DFT results

compound, case, method, remark, Bader charge of the reacting O atom at the transition state [e], Bader charge of the reacting H atom at the transition state [e], Bader charge of the reacting Si atom at the transition state [e], Bader charge of the reacting N atom at the transition state [e]
"model SiOCH: methylated a-SiO₂, 2.8 Si-CH₃ nm⁻², 1.4 OH nm⁻²", "reaction O-H* + SiMe2(C2H4CF3)(NMe2) → O-SiMe2(C2H4CF3)* + HNMe2 (SiMe2(C2H4CF3)(NMe2) = (dimethylamino)dimethyl(3,3,3-trifluoropropyl)silane), surface cell area 1.45 nm²", r2SCAN+rVV10, one patch of a glass that a learned potential made; the slab may have a lower form, -1.59, 0.51, 2.97, -1.37